DFT results

compound	space group	system	theory	ρ(300 K) [μΩ·cm]
trigonal MgYPt2Si2 (magnesium yttrium platinum silicide)	P-3m1	-	DFT (r2SCAN)	20.9
hexagonal Y3PdAl3Ge2 (yttrium palladium aluminum germanide)	P-62m	-	DFT (r2SCAN)	55.0
Ru2RhPt	P2/m	-	DFT (r2SCAN)	10.8
hexagonal Zr6PdSi2 (zirconium palladium silicide)	P-62m	-	DFT (PBEsol)	68.4
orthorhombic TaMoAs2 (tantalum molybdenum arsenide)	Imm2	+2% biaxial strain in the (100) plane	DFT (r2SCAN)	30.2
LaIr3Pt2	P6/mmm	-	DFT (r2SCAN)	30.8
tetragonal Ta2MoZn intermetallic	P4/mmm	-	DFT (PBEsol)	15.9
beta-niobium monohydride	-	-	DFT (PBEsol)	8.9